Compound  Symmetry  Case  Method  E_surf [J/m2]
HfGeO4  I41/amd  (310) surface  DFT-r2SCAN  1.2